{"formula": "NdOs4Sb12", "sg": "Im-3", "case": "189Os Mössbauer spectrum", "xc": "r²SCAN", "nuclear quadrupole coupling constant of osmium [mm/s]": 10.01, "principal component of the electric field gradient at the osmium site [×10²¹ V/m²]": 14.1, "asymmetry parameter η of the Os EFG tensor": 0.00}
{"formula": "TlOs(PO4)2", "sg": "P-3", "case": "Os-189 Mossbauer data", "xc": "r²SCAN", "nuclear quadrupole coupling constant of osmium [mm/s]": -2.88, "principal component of the electric field gradient at the osmium site [×10²¹ V/m²]": -4.05, "asymmetry parameter η of the Os EFG tensor": 0.32}
{"formula": "NaOsCl6", "sg": "P42/m", "case": "Os-189 Mossbauer data", "xc": "r2SCAN+rVV10", "nuclear quadrupole coupling constant of osmium [mm/s]": -1.37, "principal component of the electric field gradient at the osmium site [×10²¹ V/m²]": -1.92}
{"formula": "Mn2Os(CN)6", "sg": "P-31m", "case": "189Os Mössbauer spectrum", "xc": "r²SCAN", "nuclear quadrupole coupling constant of osmium [mm/s]": -6.57, "principal component of the electric field gradient at the osmium site [×10²¹ V/m²]": -9.23, "asymmetry parameter η of the Os EFG tensor": 0.00}
{"formula": "Na3OsN3", "sg": "Cmcm", "case": "Os-189 Mossbauer data", "xc": "r²SCAN", "nuclear quadrupole coupling constant of osmium [mm/s]": 45.72, "principal component of the electric field gradient at the osmium site [×10²¹ V/m²]": 64.2, "asymmetry parameter η of the Os EFG tensor": 0.15}
{"formula": "RbOsHBr6", "sg": "P1", "case": "Os-189 Mossbauer data", "xc": "r2SCAN+rVV10", "nuclear quadrupole coupling constant of osmium [mm/s]": 18.77, "principal component of the electric field gradient at the osmium site [×10²¹ V/m²]": 26.4, "asymmetry parameter η of the Os EFG tensor": 0.69}
{"formula": "NaYb2OsO6", "sg": "Pmn21", "case": "Os-189 Mossbauer data", "xc": "r²SCAN", "nuclear quadrupole coupling constant of osmium [mm/s]": -5.33, "principal component of the electric field gradient at the osmium site [×10²¹ V/m²]": -7.49, "asymmetry parameter η of the Os EFG tensor": 0.07}
{"formula": "thallium(I) hexachloroosmate(IV) (Tl2OsCl6)", "sg": "I4/mmm", "case": "Os-189 Mossbauer data", "xc": "r2SCAN+rVV10", "nuclear quadrupole coupling constant of osmium [mm/s]": 23.54, "principal component of the electric field gradient at the osmium site [×10²¹ V/m²]": 33.1, "asymmetry parameter η of the Os EFG tensor": 0.00}
{"formula": "Cs3OsH7", "sg": "Fmm2", "case": "Os-189 Mossbauer data", "xc": "r²SCAN", "nuclear quadrupole coupling constant of osmium [mm/s]": -9.85, "principal component of the electric field gradient at the osmium site [×10²¹ V/m²]": -13.8, "asymmetry parameter η of the Os EFG tensor": 0.10}
{"formula": "K3DyOs2O9", "sg": "P-3m1", "case": "189Os Mössbauer spectrum", "xc": "r²SCAN", "nuclear quadrupole coupling constant of osmium [mm/s]": -0.93, "principal component of the electric field gradient at the osmium site [×10²¹ V/m²]": -1.30, "asymmetry parameter η of the Os EFG tensor": 0.00}
{"formula": "ZrOsGe", "sg": "P-62m", "case": "Os-189 Mossbauer data", "xc": "r²SCAN", "nuclear quadrupole coupling constant of osmium [mm/s]": 10.12, "principal component of the electric field gradient at the osmium site [×10²¹ V/m²]": 14.2, "asymmetry parameter η of the Os EFG tensor": 0.24}
{"formula": "RuOsSb4", "sg": "P2/m", "case": "Os-189 Mossbauer data", "xc": "r²SCAN", "nuclear quadrupole coupling constant of osmium [mm/s]": 24.71, "principal component of the electric field gradient at the osmium site [×10²¹ V/m²]": 34.7, "asymmetry parameter η of the Os EFG tensor": 0.64}
{"formula": "Ca2AgOsO6", "sg": "R3", "case": "Os-189 Mossbauer data", "xc": "r²SCAN", "nuclear quadrupole coupling constant of osmium [mm/s]": 6.95, "principal component of the electric field gradient at the osmium site [×10²¹ V/m²]": 9.75, "asymmetry parameter η of the Os EFG tensor": 0.00}
{"formula": "OsSe2Br12", "sg": "C2/m", "case": "Os-189 Mossbauer data", "xc": "r2SCAN+rVV10", "nuclear quadrupole coupling constant of osmium [mm/s]": -24.97, "principal component of the electric field gradient at the osmium site [×10²¹ V/m²]": -35.1, "asymmetry parameter η of the Os EFG tensor": 0.29}
{"formula": "KPb2OsO6", "sg": "P21/c", "case": "Os-189 Mossbauer data", "xc": "r²SCAN", "nuclear quadrupole coupling constant of osmium [mm/s]": 4.16, "principal component of the electric field gradient at the osmium site [×10²¹ V/m²]": 5.85, "asymmetry parameter η of the Os EFG tensor": 0.59}
{"formula": "PbCuOsO5", "sg": "C2/c", "case": "Os-189 Mossbauer data", "xc": "r²SCAN", "nuclear quadrupole coupling constant of osmium [mm/s]": 13.36, "principal component of the electric field gradient at the osmium site [×10²¹ V/m²]": 18.8, "asymmetry parameter η of the Os EFG tensor": 0.67}